| crystal | symmetry | functional | result |
|---|---|---|---|
| Ir2InGa2 | I4/mmm | r²SCAN | electrons per atom (filled shells, Ga 4s) 1.0; band centre from the Fermi level (filled shells, Ga 4s) -7.25 eV; electrons per atom (filled shells, Ga 4p) 2.1; band centre from the Fermi level (filled shells, Ga 4p) -4.31 eV |
| LaAg2In3 | C2/m | r²SCAN | width of hyperbolic range 0.00 eV; mean interband ε2 from 800 to 2500 nm 48 |